DFT results

Crystal  Space group  Case  Method  Phonon frequency below which 50% of the heat is carried [cm^-1]  Phonon frequency below which 90% of the heat is carried [cm^-1]
orthorhombic perovskite HfSrO3  Pnma  calculated at 300 K  r2SCAN meta-GGA  70  310
orthorhombic Sn2Sr5P6  Pbam  calculated at 600 K  r²SCAN+rVV10  48  113
rhombohedral Ca3Al2Se6O18  R-3c  calculated at 600 K  r2SCAN meta-GGA  51  105
defect chalcopyrite Ga2MgSe4  -  calculated at 300 K  r²SCAN+rVV10  40  89
cubic ordered Mg0.75Zn0.25O  Pm-3m  calculated at 600 K  r2SCAN meta-GGA  85  373
trigonal Au3RbS2  P-3m1  calculated at 300 K  r²SCAN+rVV10  22  69
trigonal Bi2Ca2Ba  P-3m1  calculated at 600 K  r²SCAN+rVV10  38  64
CsRbVS3  C2/m  at 300 K  r²SCAN+rVV10  28  63
monoclinic ordered ZrSe1.5S1.5  Pm  calculated at 300 K  r²SCAN+rVV10  48  125
rhombohedral ordered In0.5Al0.5Sb  R3m  calculated at 600 K  r²SCAN+rVV10  39  86
monoclinic Al2Zn2S5  P21  calculated at 300 K  r2SCAN meta-GGA  40  72
monoclinic MnMg3S4  P2/c  calculated at 300 K  r2SCAN meta-GGA  58  228
monoclinic ReLi5O6  C2/m  calculated at 300 K  r2SCAN meta-GGA  76  314
orthorhombic WNbSr2N5  Cmc21  calculated at 600 K  r2SCAN meta-GGA  65  202
orthorhombic GaF3  Cmcm  calculated at 300 K  r2SCAN meta-GGA  66  278
monoclinic Sn3O4  P21/c  calculated at 600 K  r²SCAN+rVV10  43  142